First-principles data

cubic perovskite barium zirconium oxide was studied in GGA-PBE, where its calculated minimum direct energy gap equals 3.428 eV. Experimentally, it has a smallest direct gap of 5.3 eV (cubic perovskite, Gamma-Gamma). Within GGA-PBE, a 2D sheet of PtS<sub>2</sub> (platinum disulphide) is found to have a calculated minimum direct energy gap of 1.861 eV. Within GGA-PBE, Ho<sub>2</sub>NiGa<sub>12</sub> [P4/nbm, #125] is found to have an a-axis length of 6.001 Å and a length of lattice vector c of 15.37 Å. Nb₄MnC₂S₄ [P2/m] (under uniaxial strain of +3% in the [100] direction) was studied in WC, where its total magnetic moment per atom equals 0.18 μB per atom. GaYO3 [P3m1] was studied in GGA-PBEsol (remark: without LO-TO splitting), where its highest phonon wavenumber at q = 0 (without LO–TO splitting) equals 667 1/cm. Within LDA, CuCl<sub>2</sub> (copper dichloride) [P4/mmm, #123] is found to have a mean carrier speed at the Fermi energy of 3.569 10⁵ m/s. Nb<sub>2</sub>C (niobium hemicarbide) [P-3m1, #164] ((0001) biaxial strain, ε = +1%) was studied in GGA-PBEsol, where its DOS within ~0.2 eV of E<sub>F</sub> equals 0.507 states/eV per atom, its total energy per atom referenced to zero strain equals 4.139 meV atom⁻¹ and its mean in-plane stress (negative in compression) equals 4.744 GPa. A 2D sheet of SnSe (tin(II) selenide) was studied in GGA-PBE, where its EA equals 3.46 eV. Pb<sub>2</sub>SnTiO<sub>6</sub> [P4/mmm, #123] was studied in HSE, where its calculated minimum direct energy gap equals 3.070 eV. Within PBE+D3(BJ), MgAl<sub>2</sub> [Cmmm, #65] (remark: doubtful: the cell isn't fully relaxed) is found to have a DOS within ~0.4 eV of E<sub>F</sub> of 0.377 states/eV per atom and a total energy with respect to the I4/mmm-ordered phase of 11.70 meV atom⁻¹. Within r²SCAN, Zr<sub>2</sub>Au [I4/mmm, #139] is found to have a lowest zone-centre optic mode frequency (negative when imaginary) of 86.72 1/cm. Within GGA-PBE, YSc<sub>2</sub>In<sub>2</sub>N<sub>5</sub> [R3m, #160] (+1.5% uniaxial deformation along [11-20], cell otherwise fixed) is found to have a directionally averaged hole effective mass (harmonic mean) of 0.421 m0. Within MACE-MPA-0 (machine-learned potential), CuPt-ordered InGaP<sub>2</sub> is found to have a lowest zone-centre optic mode frequency (negative when imaginary) of 67.78 1/cm. Ba<sub>2</sub>Zr<sub>2</sub>Se<sub>3</sub>Te<sub>3</sub> [P-6m2, #187] was studied in GGA-PBEsol, where its DOS within ~0.2 eV of E<sub>F</sub> equals 0.342 states/eV per atom. Within vdW-DF-C09, WTaSTe<sub>3</sub> [P3m1, #156] (under 4 GPa pressure) is found to have a DOS within ~0.2 eV of E<sub>F</sub> of 0.816 states/eV per atom. AgSn [P-6m2, #187] was studied in r²SCAN (remark: without LO-TO splitting), where its highest phonon wavenumber at q = 0 (without LO–TO splitting) equals 128 1/cm. InMnO<sub>3</sub> [P6<sub>3</sub>/mmc, #194] ((0001) biaxial strain, ε = -2.4%) was studied in PBE+U (remark: not the ground state), where its total magnetic moment per atom equals 0.80 μB per atom. Within LDA, NaICl<sub>2</sub> [R-3m, #166] is found to have a calculated energy gap of 1.94 eV. L12 LuAl<sub>3</sub> ((001) biaxial strain, ε = +2%) was studied in GGA-PBE (remark: doubtful), where its mean carrier speed at the Fermi energy equals 6.674 10⁵ m/s. Within r²SCAN, PbSnF<sub>2</sub>Cl<sub>2</sub> [P4mm, #99] (remark: doubtful) is found to have a directionally averaged hole effective mass (harmonic mean) of 1.161 m0. LaH<sub>2</sub>F [P6/mmm, #191] (uniaxial [11-20] strain of -1%) was studied in MS2, where its atomic volume equals 17.3 Å³/atom. Ga3PAs2 [I-4m2] was studied in GGA-PBEsol, where its directionally averaged hole effective mass (harmonic mean) equals 0.112 m0. Within WC, Sr2PdO3 [Immm] (+1% uniaxial strain along [001]) (remark: without LO-TO splitting) is found to have a highest phonon wavenumber at q = 0 (without LO–TO splitting) of 664 1/cm. Within GGA-PBE, Cs<sub>2</sub>GeCl<sub>3</sub>I<sub>3</sub> [R3m, #160] (remark: doubtful: it includes the strain energy of another functional's geometry) is found to have an enthalpy of formation of -1.15 eV per atom. Within r²SCAN, marcasite-type RuP2 [Pnnm] (+2% uniaxial strain along [100]) is found to have a directionally averaged hole effective mass (harmonic mean) of 0.263 m0, a total energy per atom referenced to zero strain of 6.183 meV atom⁻¹ and a uniaxial stress σ (positive in tension) of 6.868 GPa. In<sub>4</sub>NSb<sub>3</sub> [P3m1, #156] was studied in GGA-PBE, where its DOS within ~0.2 eV of E<sub>F</sub> equals 0.208 states/eV per atom. Within r²SCAN, a 2D sheet of BSb (boron antimonide) (strained +2% along both in-plane axes) is found to have a calculated minimum direct energy gap of 0.505 eV. A 2D sheet of LiC<sub>12</sub> was studied in GGA-PBEsol, where its calculated energy gap equals 0.00 eV. TaTiAl2 [I4/mmm] was studied in PBE+SOC, where its DOS within ~0.2 eV of E<sub>F</sub> equals 0.645 states/eV per atom and its mean carrier speed at the Fermi energy equals 3.697 10⁵ m/s. Within r2SCAN+D3(BJ), Au5HCl4 [I4/mmm] (at 1.5 GPa) is found to have an atomic volume of 22.1 Å³/atom. Within LDA (VWN), hexagonal lanthanum(III) oxide [P-3m1, #164] is found to have a calculated energy gap of 3.73 eV. In experiments on it, the band gap is 5.4 eV. CaHfH<sub>6</sub> [R-3m, #166] was studied in PET-OMat-S (machine-learned potential) (remark: without LO-TO splitting), where its highest phonon wavenumber at q = 0 (without LO–TO splitting) equals 1370 1/cm.